Computed values

Q: What does r2SCAN+D3(BJ) give for tetragonal ordered Ag2Te0.5Se2.5 (I4/m)?
A: The D(E) averaged from about 0.2 eV below to about 0.2 eV above EF is 0.502 states/eV per atom.

Q: What does GLLB-SC give for monoclinic ordered Sn0.5Si0.5O2 (Cc) (+1.5% [001]/[010] shear strain)?
A: The theoretical energy band gap is 6.1 eV.

Task: estimate the r2SCAN+rVV10 result for MnBPb (P21/m).
Answer: theoretical energy band gap 0.0 eV

Task: estimate the DFT (PBEsol) result for tetragonal AgCuCdSiTe4 (I-4) (ε_biax = +1.6% in the (001) plane).
Answer: energy relative to the unstrained structure 2.048 meV/atom and mean in-plane stress (negative in compression) 0.791 GPa

Q: What does HISS give for orthorhombic Ba2MnS3 (Pnma) (remark: not the ground state)?
A: The magnetic moment is 0.8 μB per atom.

Task: estimate the DFT (r2SCAN) result for cubic MnSi (Pm-3m).
Answer: D(E) averaged from about 0.2 eV below to about 0.2 eV above EF 0.938 states/eV per atom and average vF 4.067 10⁵ m/s

Task: estimate the r2SCAN+rVV10 result for trigonal Nb4Mo3Ru2 (P-3m1).
Answer: D(E) averaged from about 0.2 eV below to about 0.2 eV above EF 0.584 states/eV per atom

Q: What does DFT (PBEsol) give for monoclinic La3Cu2Cd4 (C2/m) (lattice fixed to that of La3Cu2Zn4)?
A: The theoretical energy band gap is 0.0 eV.

Task: estimate the DFT (PBEsol) result for monoclinic BeCd2SSe2 (Cm).
Answer: mean atomic volume 23 A^3/atom

Q: What does DFT (PBEsol) give for monoclinic Ca5MgTe5S (Cm)?
A: The reciprocal of the direction-averaged inverse hole effective mass is 0.367 mₑ.

Q: What does DFT (r2SCAN) give for tetragonal Cs2Ba2AsSb (P4mm)?
A: The c33 is 24.70 GPa, the c44 is 2.55 GPa, the ν (Hill average) is 0.333, the vL (polycrystal) is 2.245 km/s, the isotropic aggregate VS is 1.123 km/s and the elastic Debye temperature θD is 102.2 K.

Q: What does hybrid DFT (HSE06) give for triclinic Sc4AsTeSe3 (P-1) (P-1-type order, 39% pairs of dissimilar atoms) (remark: doubtful: it includes the strain energy of another functional's geometry)?
A: The ΔEf is -1.7 eV per atom.

Task: estimate the DFT (PBEsol) result for rhombohedral In6C3N2 (R-3m).
Answer: ΔEf 0.7 eV per atom

Task: estimate the DFT (PBEsol) result for trigonal Cr4Co2CAs (P-3m1).
Answer: ΔEf 0.2 eV per atom

Q: What does rMS-RPBEl give for monoclinic Hf4Pt3Ag (Pm)?
A: The D(E) averaged from about 0.2 eV below to about 0.2 eV above EF is 0.531 states/eV per atom.

Task: estimate the DFT (r2SCAN) result for Ag2TiWO6 (R3).
Answer: mean atomic volume 13 A^3/atom